With DFT (r2SCAN), we obtain for Mg3Hg2SeTe4 [R3m] (+2% biaxial strain in the (0001) plane) a calculated direct band gap of 0.708 eV.